Calculated properties

* AgZnAl2 [R-3m], (10-14) surface: DFT (r2SCAN) specific surface energy 0.64 J m-2
* SnTi4C3 (10-11) surface [P63/mmc, hexagonal]: DFT (r2SCAN) specific surface energy 2.06 J m-2
* HfMgO3 (0001) surface [R3c, rhombohedral]: DFT (r2SCAN) (remark: may be polar) specific surface energy 1.93 J m-2
* Ru4TbP12 (301) surface [Im-3, cubic]: DFT (r2SCAN) specific surface energy 1.57 J m-2
* BiCsO2 (110) surface [C2/c, monoclinic]: DFT (r2SCAN) specific surface energy 0.21 J m-2
* NbReSi [Ima2], (110) surface: DFT (r2SCAN) specific surface energy 2.66 J m-2
* Fe7BP8O32 (001) surface [P1, triclinic]: r²SCAN+U specific surface energy 0.63 J m-2
* Li12Na3KSi4O16 (211) surface [I4/m, tetragonal]: DFT (r2SCAN) (remark: may be polar) specific surface energy 0.96 J m-2